DFT results

hydrogenated a-SiCN containing 39 atom % H (Si36N22C28H54 supercell), reaction Si-H + NH3 → Si-NH2 + H2 of one molecule with one Si-H bond, at one 1.49 Å bond picked for a low transition state, with the attacked Si bonded to 1 H, 1 N and 2 C, and the leaving H to 1 Si, before the molecule comes / r2SCAN+rVV10 (remark: the glass is a bond-switching model) / Bader charge of the attacked Si: 2.83 e / Bader charge of the leaving H: -0.67 e